DFT results

- A-type La2O3, Va_La center, charge 0, spin 1/2, about C1 symmetry: HSE06 (remark: a lower, rearranged state exists; the state is in doubt) spin population summed over all La atoms 0.00 electrons, spin population summed over all O atoms 1.00 electrons
- monoclinic ZrO2 (P21/c, #14), La_Zr center, charge +1, spin 1, about C1 symmetry: DD-PBE0 on HSE06 geometries (remark: a lower, rearranged state exists) spin population summed over all La atoms 0.04 electrons, spin population summed over all O atoms 2.03 electrons, spin population summed over all Zr atoms -0.07 electrons